First-principles data

otherwise H-covered 4H-SiC(0001) with bilayer steps, reaction SiF4(g) → SiF3* + F* (dissociative adsorption; SiF3 goes to the C atom and F to the Si atom) at an atom of a step's edge and a top atom bonded to it (bare C and bare Si), 2.62 nm² cell by r²SCAN+rVV10 (remark: not checked against measurements) => E_ads before reaction (negative = bound) -0.37 eV, energy of reaction, from isolated reactants to product -2.65 eV
diamond cubic silicon (Fd-3m), nitrogen–tin complex (NSi–SnSi), charge 0, spin 1/2, about C3v symmetry, nucleus: Sn with 3 Si at 2.54 Å and 1 N at 2.84 Å, part of the defect and with the most spin by r²SCAN on HSE06 geometries => spin-up minus spin-down electron count in the atom's Voronoi cell 0.342 electrons